1. clean Ru(0001), C atom (in C12H10Mo; bonded to H and 2 C, and to Ru of the surface) of reacted Mo(C6H6)2 (split into C12H10Mo (on Ru) and 2 × H (on Ru)), coverage = 0.99/nm2: PBEsol ΔSCF on r2SCAN+rVV10 geometries (remark: its lab check passed, but had no case like this; other products may be lower) C 1s core-level binding energy relative to E_F (calibrated against one experimental peak) 284.45 eV
2. P21/c Hf0.5Zr0.5O2 with 9.38% of the cations replaced by Ce, σ = 0, single SQS configuration, Zr15Hf14Ce3O64: r2SCAN+rVV10 CN_eff(O) 3.4, average bond length of O 2.148 Å
3. gaseous InMe2(iPr), name: isopropyldimethylindium: ωB97X-D3(BJ) net Hirshfeld charge on the In atom 0.58 e, Hirshfeld charge per methyl ligand -0.20 e, Hirshfeld partial charge of the i-Pr group -0.18 e
4. gaseous Zr(vinyl)(OMe)3, name: trimethoxo(vinyl)zirconium: ωB97X-D3(BJ) center–ligand internuclear distance R(Zr–C) 2.238 Å, center–ligand internuclear distance R(Zr–O) 1.926 Å, smallest angle subtended at zirconium by its carbon and oxygen neighbours 105 deg, largest C–Zr–O bond angle 107 deg, smallest O–Zr–O bond angle 112 deg, θ_max(O–Zr–O) 113 deg
5. amorphous InGaZn4O7 capped with amorphous Al2O3, Al atom (bonded to 4 O at 1.70 to 1.89 Å; 0.7 Å into the amorphous InGaZn4O7 from the interface) in a stack: HSE06 (remark: one small model of the interface) aluminum partial atomic charge (IAO scheme, ground state) 1.28 e
6. polycrystalline bcc Mo interconnect line with a 0.5 nm nonconducting liner, depth-to-width ratio 2, at 295 K, specularity p = 0, grain length equal to conductor width: r2SCAN + a Boltzmann-Landauer line model (remark: not checked against measurements; some of the line model's inputs missed their lab checks; the comparison may favor copper; the grain boundaries' resistance may not be converged) resistance normalized to a Cu line with a 2 nm liner at 10 nm trench width 1.09, resistance normalized to a Cu line with a 2 nm liner at 20 nm trench width 1.80, resistance normalized to a Cu line with a 2 nm liner at 50 nm trench width 2.45
7. amorphous Ga-Zn-O with Ga:Zn = 2:1, O atom (bonded to 2 Ga and 1 Zn; 2.90 Å from the defect) at an O vacancy holding one H (charge -1; as H on metal; the missing O was bonded to 3 Ga; nearest metals Ga at 1.8 Å, Ga at 2.4 Å, Ga at 2.5 Å, Ga at 2.6 Å and Zn at 3.0 Å): LAK on r2SCAN geometries (remark: such values missed their lab check; a learned potential made the glass; metals trap two of the electrons, and in HSE06 such forms are almost never as stable as charge +1) ¹⁷O quadrupole coupling C_Q (eQV_zz/h) -4.76 MHz
8. Cu_Mo defect 2.4 Å beneath the Si-terminated hexagonal MoSi2(10-11) surface: RPBE on rescaled rev-vdW-DF2 geometries (remark: the same calculation in rev-vdW-DF2 missed its lab check on pure metals) reaction energy ΔE for host + Cu(s) → Cu-substituted host + Mo(s) 2.07 eV, segregation energy relative to the equivalent site 4.6 Å below the surface (negative if this site is favored) -0.63 eV
9. amorphous SiO2 with 4.1 F per nm², ligand transfer F* + Hacac → acac* + HF, which hands acac to a top Si atom (originally bonded to 3 O and 1 F), 1.45 nm² cell: transition-state theory on ωB97M-V//r2SCAN+rVV10 (remark: r2SCAN+rVV10 missed its lab check on barriers; a higher saddle may lie on the way; one patch of a glass that a learned potential made) log10 of the rate in s⁻¹ at which a free site reacts over the barrier with the gas at 1 Torr, 150 °C -5.2, log10 of the rate in s⁻¹ at which a free site reacts over the barrier with the gas at 1 Torr, 250 °C -4.3, log10 of the rate in s⁻¹ at which a free site reacts over the barrier with the gas at 1 Torr, 350 °C -3.7, log10 of the surface reaction rate constant in s⁻¹ at 150 °C, from the adsorbed state -0.6, log10 of the surface reaction rate constant in s⁻¹ at 250 °C, from the adsorbed state 1.7, log10 of the surface reaction rate constant in s⁻¹ at 350 °C, from the adsorbed state 3.2
10. N dangling bond (backed by two Si) with added H near the interface of nitrided SiO2 on Si(001), within non-crystalline SiO2, 2.0 Å from interface no. 2: HISS (remark: one site in one model; a lower structure may be missing; the same calculation in HSE06 missed its lab check) binding energy with respect to atomic H (positive = exothermic binding), q = 0 → 0 5.23 eV, binding energy referenced to a single H atom in vacuum (p-type limit with E_F at the Si VBM, positive for exothermic binding) 5.23 eV, E_b vs. free H atom (E_F at Si midgap, positive if bound) 4.57 eV, energy required to remove H as a free atom with E_F at the bottom of the Si conduction band 3.87 eV
11. rutile TiO2 with 2 In for Ti and 2 Sb for Ti in 8 formula units, lowest arrangement found, stress-free, space group Cmmm, the ideal rutile cell's axes a ≤ b: LDA (remark: the same calculation in r2SCAN+rVV10 missed its lab check; functionals disagree on whether it's polar; undoped rutile TiO2 comes out much too soft) soft-mode frequency ω_s in the a direction 239 cm⁻¹, frequency of the soft mode polarized along b 239 cm⁻¹, c-axis soft-mode frequency 21 cm⁻¹, Δε_soft/ε_ion along a 0.29, relative weight of the soft mode in the phonon part of the permittivity (E ∥ b) 0.29, soft-mode dielectric strength normalised to the sum over all polar phonons (E ∥ c) 0.99
12. yttrium and tantalum co-doped Hf0.5Zr0.5O2, monoclinic P21/c polymorph, 3.12% and 3.12% of cation sites respectively, σ = 0, single SQS configuration, Hf15Zr15YTaO64: r2SCAN+rVV10 mean BEC of Y 3.95 e, mean BEC of Hf 5.19 e, mean BEC of Zr 5.26 e, mean BEC of Ta 6.24 e, mean BEC of O -2.61 e
13. (111)-oriented germanium in which every top surface atom carries one H atom, etch step (*Ge)SiI3 + HF(g) + H2O(g) → *GeH + H2O(g) + SiI3F(g) (HF breaking the last Si-Ge back bond, with H2O as the proton's relay), 1.25 nm² surface cell: HSE06-D3(BJ)//r2SCAN+rVV10 (remark: r2SCAN+rVV10 missed its lab check on barriers; a higher saddle may lie on the way; the saddle covers only part of the step) activation energy from the adsorbed state 2.02 eV, barrier height relative to the separated reactants 1.23 eV, reverse barrier height measured from the adsorbed product state 2.04 eV
14. gas-phase dissociative electron attachment e⁻ + SiF2(SMe) → SiF2⁻ + SMe: r2SCAN-D4//ωB97X-D3(BJ) (remark: not checked against measurements) 0 K thermochemical limit for the reaction 1.41 eV
15. perovskite SrTiO3 with 4 Ca for Sr in 8 formula units, one quasi-random cell, (111) film at 0% biaxial strain, space group P1: r2SCAN+rVV10 (remark: not checked against measurements; the perovskite cell's tilts and polarity may come from its cation order) energy cost of straining the stress-free cell 2.4 meV per formula unit
16. S at a subsurface interstitial site of Al-terminated RuAl(100), energetically most favourable site 2.15–4.3 Å into the slab, at 1.4 S atoms per square nanometre: rev-vdW-DF2 maximum host-atom displacement Δr_max 0.76 Å, host strain energy E_strain 3.56 eV
17. Ti2CN (I41/amd), Cu diffusion via vacancies, ordered alloy, substitutional on the Ti site, paired with a Ti vacancy: r2SCAN Bader charge on Cu in the most stable configuration 0.68 e, μ(Cu) in the lowest-energy state 0.0 μ_B, relaxation volume Ω_rel of the lowest-energy state -0.1 Å3, shortest Cu-C distance in the lowest-energy state 1.92 Å, shortest Cu-N distance in the lowest-energy state 2.01 Å
18. V3B2 (P4/mbm), r2SCAN structure: LAK + Boltzmann transport with a constant mean free path (remark: the same calculation in r2SCAN missed its lab check) ordinary R_H at 295 K (H ∥ a, low-field limit, negative if electron-like) 2.69 ×10⁻¹⁰ m³/C, weak-field ordinary Hall constant at 295 K for a c-axis field (positive if hole-like) 3.12 ×10⁻¹⁰ m³/C, ordinary ⟨R_H⟩ (295 K, B → 0, orientation average) 2.83 ×10⁻¹⁰ m³/C
19. loss of one H atom from adsorbed C2H5 to the surface, forming CH3CH* and H*, on Si-terminated NbSi2(10-12): harmonic transition-state theory on rev-vdW-DF2 (remark: this method missed its lab check on barriers) decadic logarithm of the forward rate coefficient in s⁻¹ at 200 °C 5.4, decadic logarithm of the forward rate coefficient in s⁻¹ at 300 °C 6.7, decadic logarithm of the forward rate coefficient in s⁻¹ at 400 °C 7.6, log10 of the reverse reaction rate per site in s⁻¹ at unit coverages and 300 °C 7.1
20. [Fe(CN)5(H2O)]³⁻ trianion in the aqueous phase, octahedral, singlet, ligand bound by 5 C; ligand, in any protonation state: cyanide: B3LYP-D4/C-PCM with no outer waters (remark: a species may have a lower form) O–H distance for the bond involving the most positive hydrogen atom 0.970 Å, E_ZPE 172.3 kJ/mol, co-ordination number of the iron centre 6
21. aluminium arsenide, Zn incorporated on the Al sublattice, chemical potentials referenced to the elemental phases: rev-vdW-DF2 with HSE06 band edges (remark: not checked against measurements) defect formation enthalpy with the Fermi energy at midgap 0.86 eV, stable charge state q at midgap E_F -1 e
22. nitrided SiO2 on the polar faces of 4H-SiC, C atom (bonded to 4 Si at 1.85 to 2.00 Å; 2.0 Å from the defect's centre; 1.3 Å into the 4H-SiC from the interface at the Si face (0001) of 4H-SiC) at a Si dangling bond (backed by three C) (charge -1; 0.5 Å into the 4H-SiC from the interface at the Si face (0001) of 4H-SiC) in a stack: PBEsol ΔSCF on HSE06 geometries (remark: atoms' shifts narrowly missed their lab check; one small model of the interface) defect-induced shift in the C 1s binding energy of the same atom -0.89 eV, initial-state component of the C 1s CLS vs. the same atom in the defect-free cell -0.78 eV, final-state relaxation contribution to the C 1s BE shift vs. the same atom with no defect -0.11 eV
23. titanium mononitride (Fm-3m), Au incorporated on the Ti sublattice: r2SCAN (remark: not checked against measurements) E_sol(Au), μ_Au = E_bulk(Au), μ_Ti = E_bulk(Ti) 8.46 eV
24. gas-phase dissociation CoCp(PH3)⁺ → CoCp + PH3⁺: ωB97M-V//ωB97X-D3(BJ) (remark: not checked against measurements) dissociation energy (T = 0 K) 4.96 eV
25. low-density amorphous InGaZnO4 (5.24 g/cm³), In atom (with a share of the trapped electrons; neighbours O at 2.16, 2.19, 2.35 and 2.44 Å; nearest metal In at 2.97 Å; 4.5 Å from the defect) at interstitial H (charge -1; as a hydroxyl; nearest metals Zn at 2.5 Å, In at 2.7 Å, Zn at 2.7 Å, Ga at 3.0 Å and Zn at 3.2 Å): r2SCAN (remark: not checked against measurements; a learned potential made the glass; metals trap two of the electrons, and in HSE06 such forms are almost never as stable as charge +1; includes a lasting rearrangement of the glass; without the cell's charged background, about 0.2 eV higher per unit of positive charge; with the core hole its sign may differ) In 1s BE shift (initial state only) vs. mean In BE of the defect-free film -0.04 eV, initial-state ΔBE(In 1s) vs. the same atom without the defect -0.07 eV
26. o-Hf0.5Zr0.5O2 (Pca2₁, polar), epitaxially strained to the (111) plane of the polar phase at 0% biaxial strain, in its own lowest-energy orientation, single Hf16Zr16O64 SQS: HSE06 on r2SCAN+rVV10 geometries (remark: not checked against measurements) calculated electronic band gap 5.72 eV
27. cleavage of the Si–Si bond in the Si cluster model SiH(SiH3)2-SiH3 by NH3 in water, microsolvated by 3 additional H2O, c(etchant) = 1 mol/L, direct path without an adduct: ωB97M-V/SMD//B3LYP-D4 (remark: this method missed its lab check) Gibbs free energy of association of the separated reactants into the reactant complex at 25 °C 30.2 kJ/mol, Gibbs energy of the transition state relative to the separated reactants (Si-N forms, Si-Si breaks and H transfer, 25 °C) 150.5 kJ/mol, ΔG of the product complex vs. separated reactants (25 °C) 12.3 kJ/mol
28. Ba2BiSb2 (Immm), r2SCAN-relaxed structure, a < b < c: r2SCAN (remark: without dispersion, so weakly bound layers or chains may lie too far apart) Sharvin conductance per unit area through the (001) plane 0.0584 ×10¹⁵ S/m², Sharvin conductance per unit area through the (100) plane 0.211 ×10¹⁵ S/m², Sharvin conductance per unit area through the (010) plane 0.438 ×10¹⁵ S/m², Sharvin conductance per unit area through the (110) plane 0.307 ×10¹⁵ S/m², Sharvin conductance per unit area through the (101) plane 0.194 ×10¹⁵ S/m², Sharvin conductance per unit area through the (011) plane 0.353 ×10¹⁵ S/m²
29. aluminium nitride (P63mc), wurtzite, under hydrostatic tensile stress: r2SCAN hydrostatic stress σ_h (tension positive) at 0.8% average linear strain 4.82 GPa, hydrostatic stress σ_h (tension positive) at 2% average linear strain 11.2 GPa, hydrostatic stress σ_h (tension positive) at 4% average linear strain 19.8 GPa, hydrostatic stress σ_h (tension positive) at 6% average linear strain 26.3 GPa, hydrostatic stress σ_h (tension positive) at 8% average linear strain 31.1 GPa, hydrostatic stress σ_h (tension positive) at 10% average linear strain 34.5 GPa
30. substitutional N at the O site in a-InGaZnO with In:Ga:Zn = 1:2:1, at an O site with original Ga–O bond lengths of 1.82, 1.85 and 2.09 Å, E_F at the CBM, referenced to ½N2 and ½O2: HISS (remark: a learned potential made the glass; not checked against measurements, and a related check on crystals missed; a single hole may be bound too weakly; one site in one model; includes a lasting rearrangement of the glass) formation energy in charge state 0 4.44 eV
31. monoclinic HfO2 (P21/c), C on O's site, on the O site with 4 Hf neighbours at a mean 2.20 Å, net spin 1 μB at charge -1 and 0 μB at charge -2: HSE06 (remark: one charge is never the lowest (negative U)) generalized coordinate change ΔQ, charge states -1/-2 2.46 amu^½ Å, maximum ionic displacement between the -1 and -2 charge states 0.10 Å
32. La_Hf–V_O complex at the 180° (010) domain wall in orthorhombic Pca2_1 HfO2, wall: locally Pbca with tetragonal pattern reversed and polar layers in register, charge: +1, defect positions: (0, 0, 0) and (-0.25, -0.25, -0.25) in nonpolar parent cell, site: O (CN 3), wall area per complex: 53 Å², wall motion: O crosses cation plane: LDA on r2SCAN+rVV10 geometries (remark: not checked against measurements) domain-wall motion barrier without the defect, for the same wall area 0.840 eV